Simulation summary

crystal	space group	functional	wavelength of the dip in R(λ) [nm]	minimum reflectance of the dip [%]
BaCaGa intermetallic	P4/nmm, No. 129	r2SCAN	520	45
strontium manganese carbide (SrMnC)	P4/nmm, No. 129	r2SCAN+rVV10	400	23
Sr2HfPt4Ga3 intermetallic	P-4m2, No. 115	r2SCAN	550	43
SrMg2Au intermetallic	Cmcm, No. 63	r2SCAN	560	54
PtAuGa2 intermetallic	C2/m, No. 12	r2SCAN	690	56
yttrium scandium zirconium nitride (YSc3Zr2N6)	C2/m, No. 12	r2SCAN	580	2
Zr2Fe3Ru	P63/mmc	r2SCAN	410	53
Y2AlSn intermetallic	P2_1/m, No. 11	r2SCAN	440	39
MgNi2Ga3 intermetallic	Cmcm, No. 63	r2SCAN	400	44
Rh3ZnC	Pm-3m	r2SCAN	470	49
Ba4RhAg2 intermetallic	C2/m, No. 12	r2SCAN	420	47
CaAu2GaAl intermetallic	I-4m2, No. 119	r2SCAN	570	65
scandium bismuth nitride (Sc4Bi2N)	I4/mmm, No. 139	r2SCAN	540	30
La2PtCu3 intermetallic	Pmm2, No. 25	r2SCAN	580	40
Ba2PtGa intermetallic	R3m, No. 160	r2SCAN+rVV10	400	25
yttrium manganese carbide (YMnC2)	P6_3/mmc, No. 194	r2SCAN	540	30
BaAgIn2 intermetallic	R3m, No. 160	r2SCAN	550	43
Sr3Cu4Ga4 intermetallic	I-43m, No. 217	r2SCAN	660	56
scandium lead nitride (Sc4Pb2N)	I4/mmm, No. 139	r2SCAN	440	38
palladium bismuth telluride (Pd6Bi2Te)	Immm, No. 71	r2SCAN	440	43
Y2IrCu	P21/m	r2SCAN	600	49
Sc3In3TiS8	R-3m	r2SCAN	550	29
Ru3Sc3SiSb2	P-62m, No. 189	r2SCAN	470	46
neodymium sulfide (NdS2)	P4/nmm, No. 129	r2SCAN	480	12